Simulation summary

r2SCAN meta-GGA predicts that CaLa₄Co₂ (P1̄, triclinic) has a heat of formation of 0.1 eV/atom.
r2SCAN meta-GGA gives Hf₂FeCu (Fm3̄m, cubic) a heat of formation of -0.1 eV/atom.
r2SCAN meta-GGA gives Rb₃MoO₃F₃ (R3, rhombohedral) a heat of formation of -2.7 eV/atom.
r2SCAN meta-GGA gives MgPd6In5 (Cmmm) a heat of formation of -0.6 eV/atom.
r2SCAN meta-GGA predicts that Cu₆AuSi (P6̄m2, hexagonal) has a heat of formation of 0.0 eV/atom.
r²SCAN+rVV10 predicts that Fr2Gd6N2Te7 (C2/m) has a heat of formation of -1.7 eV/atom.
r2SCAN meta-GGA predicts that Zr2VAuN (P4/mmm) has a heat of formation of -1.0 eV/atom.
r²SCAN+rVV10 gives KNaBi2Cl8 (P2/m) a heat of formation of -1.5 eV/atom.
r2SCAN meta-GGA predicts that Y7In3N2 (Cmmm) has a heat of formation of -1.0 eV/atom.
r²SCAN+U predicts that Ca₅Cr₃O₁₃ (P1, triclinic) has a heat of formation of -2.6 eV/atom.
r2SCAN meta-GGA predicts that Ti₂RhPdGa₂ (P6̄m2, hexagonal) has a heat of formation of -0.7 eV/atom.
r²SCAN+U gives RaCoOsO6 (P312) a heat of formation of -1.7 eV/atom.
r²SCAN+rVV10 predicts that LiTlPbI₄ (P2₁/m, monoclinic) has a heat of formation of -0.9 eV/atom.
r²SCAN+rVV10 gives TlAgTiTe₃ (P2₁/m, monoclinic) a heat of formation of -0.5 eV/atom.
r2SCAN meta-GGA gives Sr₃PoO₆ (P2₁/c, monoclinic) a heat of formation of -2.3 eV/atom.
r2SCAN meta-GGA gives YSc6Se8 (Fm-3m) a heat of formation of -1.9 eV/atom.